Simulation summary

GaPt$_3$, slab model of the (101) surface, about 9 Å thick, with Pd for the outermost Pt | DFT-HSE06 | work function Φ 4.9 eV
VZrCN (space group R-3m), (11-20) surface, 7.7 Å film | DFT-PBEsol | DOS near E$_F$ (about ±0.2 eV) 0.543 states/eV per atom
MgRh$_2$ (space group P6$_3$/mmc), (10$\bar{1}$0) facet, 8.8 Å film | PET-OMAD-S (machine-learned potential) | surface energy per unit area 1.6 J/m^2
V6Fe7 (space group R-3m), (10-11) surface, 11.8 Å film | DFT-PBEsol (remark: doubtful) | magnetic moment 0.3 μ_B/atom
hcp Y (space group P6$_3$/mmc), substitutional Zr atom, 1 in 36 | TM | DOS near E$_F$ (about ±0.4 eV) 1.679 states/eV per atom
Ge$_4$Hf$_4$Ni (space group C2/m), Zr incorporated on the Hf sublattice (14-fold site), 1 in 12 | SG4 (remark: doubtful: it includes the strain energy of another functional's geometry) | energy of substitution -0.3 eV
Ag$_8$Rh (space group I4/mmm) | MACE-MPA-0 (machine-learned potential) | G$_{VRH}$ 32.39 GPa | E$_{VRH}$ 87.14 GPa | C$_{11}$ 147.2 GPa | C$_{12}$ 51.38 GPa | C$_{13}$ 82.00 GPa | C$_{33}$ 118.3 GPa
GaIr$_2$MoRh$_4$ (space group P4/mmm) | DFT-HSE06 | average volume per atom 14 Å3/atom
CuMg$_3$Rh$_2$ (space group P4/mmm), (101) facet, 11.9 Å film | DFT-r2SCAN | surface energy per unit area 1.7 J/m^2
Cd$_3$O$_{12}$Sn$_3$W (space group R3), neutral Cd vacancy, 38-atom cell | DFT-HSE06 | average outward displacement of the defect's nearest neighbors 0.155 Å | maximum host-atom displacement 0.632 Å
HfSbTe (space group Immm) | SevenNet-0 (machine-learned potential) (remark: doubtful: it relaxed to a cell whose proportions differ from the given one's by over 8%) | G$_{VRH}$ 21.82 GPa | E$_{VRH}$ 59.21 GPa | Poisson's ratio (Voigt–Reuss–Hill average) 0.357 | polycrystalline longitudinal sound velocity 3.267 km s⁻¹ | polycrystalline transverse sound velocity 1.542 km s⁻¹ | Debye temperature from elastic constants 174.8 K
AuBaMg$_2$Si (space group I4mm), (100) facet, 4.5 Å film | DFT-r2SCAN | work function Φ 2.5 eV